Calculated properties

Within r2SCAN+rVV10, a single Ni adatom on Si(100)-(2×1), with one OH and one H on each dimer, and every OH on the same side of the row (remark: it lies within the top layers, so is no ordinary adatom) is found to have a distance to the nearest Si atom (at its lowest site) of 2.18 Å, a height above the clean surface's outermost atom (at its lowest site) of -2.39 Å, a Bader charge (at its lowest site) of -0.61 e and a magnitude of its Hirshfeld spin moment (at its lowest site) of 0.00 μB.